Computed values

At the SevenNet-l3i5 (machine-learned potential) level, MnCoPd3Pt3 (space group Pmm2) shows a shear modulus (Hill average) of 74.75 GPa, a Young's modulus (Hill average) of 198.2 GPa, a Poisson's ratio (Hill average) of 0.326, a longitudinal speed of sound in a polycrystal of 4.527 km/s, a transverse speed of sound in a polycrystal of 2.301 km/s and an elastic Debye temperature of 311.5 K.
According to PBE, ZnGeO2 (space group Cmc21, #36) has a density of 5.755 g/cm³, a mean distance to the nearest neighbour of 1.911 Å, a lattice constant a of 4.343 Å, a lattice constant b of 4.829 Å, a lattice constant c of 9.357 Å and a mean distance from the Zn site to its 5 nearest neighbours of 2.224 Å.
At the BLYP level, ordered CdSn0.5Ge0.5O3 (space group R3, #146) (P = 12 GPa) shows a computed smallest direct gap of 1.278 eV.
According to PET-MAD-S 1.6 (machine-learned potential), Cd3Be3S5Se (space group P3m1, #156) (+2% axial strain in the [0001] direction) has an energy relative to the unstrained cell of 3.389 meV/atom and a uniaxial stress, positive in tension of 2.739 GPa.
At the HSE06@PBE level, ordered Sn0.5Ge0.5Se (space group Pmn21, #31) (+3.6% equibiaxial strain in (010), other strain components zero) shows a computed smallest direct gap of 1.377 eV.
At the PBEsol level, a two-dimensional structure of TiSnSe4 (under an in-plane biaxial strain of +1%) shows an energy relative to the unstrained cell of 1.343 meV/atom and a mean in-plane stress, positive in tension of 0.731 N/m.
According to MACE-MPA-0+D3(BJ) (machine-learned potential), gamma-silicon nitride has an energy relative to the P31c structure of 80.69 meV/atom.
According to PBE+D3, ordered InP0.5As0.5 (space group P3m1, #156) has a volume of 27.6 Å³ per atom.
At the PBE level, Ba2InTaO6 (barium indium tantalate) (space group P4/mmm, #123) (-1% (110) biaxial strain) shows a computed smallest direct gap of 1.843 eV.
At the PBE level, Hf2Nb2TaC5 (space group R3m, #160) shows a computed band gap of 0.00 eV.
According to PBEsol, BaSrMnWO6 (space group F-43m, #216) (P = 8 GPa) (remark: doubtful: the k-mesh, or the interpolation on it, may be too coarse) has a magnetic moment of 0.28 μB per atom.
At the r²SCAN level, ordered Hf0.4Zr0.6O2 (space group C2/m, #12) shows an electron effective mass of 0.94 electron masses.
At the PBEsol level, SnSi13 (space group R3, #146) shows a static dielectric constant of 14.1.
According to HSE06@PBE, α-tungsten(VI) oxide (space group P4/nmm, #129) (shear strain of +3% between the [001] and [110] directions) has a computed smallest direct gap of 2.182 eV. In the lab, unstrained WO3 (P21/c) shows a smallest direct gap of 3.5 eV (direct optical gap, photoelectrochemical).
At the PBEsol level, ordered Hf0.25Zr0.75N (space group C2/m, #12) (+1.6% axial strain in the [010] direction) shows a volume of 11.8 Å³ per atom.
At the RPBE level, MnCoNiAl (space group P4mm, #99) (shear strain of +1.5% between the [110] and [001] directions) shows a computed band gap of 0.00 eV.
According to HSE06@PBE, GeS (space group Cmcm) has a computed band gap of 0.85 eV. In experiments on GeS (Pnma), the band gap is 1.8 eV (300 K).
According to PET-OMat-S (machine-learned potential), Co2NiSi6 (space group I4/mmm) (+1.2% biaxial strain in the (001) plane) (remark: without LO-TO splitting) has a highest zone-center phonon of 391 cm⁻¹.
According to PBEsol, PbGe11 (space group P3m1, #156) has a volume of 24.1 Å³ per atom.
At the PBE level, rhombohedral BTO (space group R3m, #160) (P = 5 GPa) shows a change in volume of -4.459 %.
According to PET-OMat-S (machine-learned potential), LaCrGe3 (space group P63/mmc) (-3% biaxial strain in the (10-10) plane) has an energy relative to the unstrained cell of 21.99 meV/atom and a mean in-plane stress, positive in tension of -6.540 GPa.
At the r²SCAN level, PbZnSSe (space group P4/mmm) shows a volume of 23.1 Å³ per atom.
At the MACE-MPA-0 (machine-learned potential) level, MgHg2STe2 (space group P3m1, #156) shows a lowest optical phonon at the zone centre (negative if imaginary) of 21.50 cm⁻¹.
According to GFN1-xTB (tight binding), Ag3CuBr4 (space group R-3m) has a bulk modulus of 58 GPa.